DFT results

Within PBE+D3(BJ), SnPtS4 [P-3m1] is found to have an a of 3.618 Å, a c lattice constant of 10.65 Å, a density of 6.079 g/cc and a mean nearest-neighbor separation of 2.486 Å.
Within r2SCAN, Ta5V2C6Si [R3m] (+1% biaxial strain in the (0001) plane) is found to have an a of 3.138 Å, a c lattice constant of 56.88 Å, a density of 11.37 g/cc, a mean nearest-neighbor separation of 2.203 Å, a shortest bond length from Si to its first coordination sphere of 2.755 Å and a longest Si bond length in the first coordination shell of 3.138 Å.